{"compound": "surface-hydroxylated m-ZrO2(-111) (4.5 OH_br/nm²)", "system": "surface Zr atom (bonded to 7 O, and to N of the adsorbate; 1.1 Å below the adsorbate-free surface's top heavy atom) beside the adsorbed product of the step O-H* + O-Hf(C5H5)(NMe2)2* → (O)2Hf(C5H5)(NMe2)* + HNMe2 (earlier: HfCp(NMe2)3 binds at O-H and loses NMe2 as HNMe2), coverage 0.75 per nm²", "method": "PBEsol ΔSCF on r2SCAN+rVV10 geometries", "remark": "its lab check passed, but had no case like this; the product may have lower forms; less sure for a transition metal in a compound", "EB(Zr 3d5/2) − EB(substrate Zr 3d5/2) [eV]": 0.22}